Compound  Case  Functional  Remark  Log10 of the uptake rate on Co(0001) over that on SiO2 (150 °C)
clean Co(0001) vs. amorphous SiO2 with 4.1 OH/nm²  initial uptake of tricarbonyl(trimethylenemethane)ruthenium after the inhibitor ethanol (100 Pa; a layer with a one-molecule gap in each cell wherever it stays), precursor partial pressure 10 Pa  transition-state theory on optB88-vdW//r²SCAN+rVV10 (no better than guessing on published processes)  r2SCAN+rVV10 missed its lab check on sticking probabilities; first steps on ideal surfaces, not a film's selectivity; one patch of a glass that a learned potential made; the reference surface relaxed to a lower form; the slab has a lower form; this approach missed its lab check on selectivity; uptake on Co(0001) is rough  -5.9